Calculations on Ge7Si3 [R3m] with SCAN (remark: doubtful: it includes the strain energy of another functional's geometry) yield a ΔEf of 0.03 eV/atom.
Calculations on BaSrSnPbO6 [Pmm2] with GGA-PBE yield a ΔEf of -1.87 eV/atom.
Calculations on Co6MnO8 [R-3m] with PBE+U yield a ΔEf of -1.41 eV/atom.
With PET-OMat-S (machine-learned potential), we obtain for TiZrSe4 [P-6m2] (remark: doubtful: it includes the strain energy of another functional's geometry) a ΔEf of -1.07 eV/atom.